According to r2SCAN+rVV10, B at the S position (B_S) in galena (PbS) has a shortest B–S bond length, q = +3 of 1.79 Å and a displacement of B from the lattice site in charge state +3 of 2.99 Å.

At the HSE06 level, B at the Sb position (B_Sb) in stibnite Sb2S3 (on the 4c site with 6 S neighbours at a mean 2.84 Å) shows a shortest B–S bond length, q = 0 of 1.83 Å, a displacement of B from the lattice site in charge state 0 of 1.14 Å, a shortest B–S bond length, q = -2 of 1.78 Å and a displacement of B from the lattice site in charge state -2 of 1.39 Å.